Calculated properties

(-111) facet of monoclinic HfO2 hydroxylated to 2.3 terminal and 2.3 bridging OH sites per nm², gain peak (mostly the C-H stretch of CH bonded to two C and Hf; the lower in wavenumber of 2 such) in the infrared difference spectrum (after less before, reacting groups only, field normal to the surface, 20 cm-1 line width) of the step O-H* + HfCp2Cl2 → O-Hf(C5H5)2Cl* + HCl, 1.3 nm² cell | r2SCAN+rVV10 (remark: such values missed their lab check in r2SCAN+rVV10; other bonds also changed, which the equation doesn't show; the product may have lower forms) | vibrational frequency in the harmonic approximation 3202 1/cm